DFT results

Task: estimate the MACE-MPA-0 (machine-learned potential) result for a (11$\bar{2}$0)-oriented surface of trigonal Zn$_{2}$CaSb$_{2}$ in P$\bar{3}$m1 (slab thickness = 9.0 Å).
Answer: surface energy 0.48 J/m2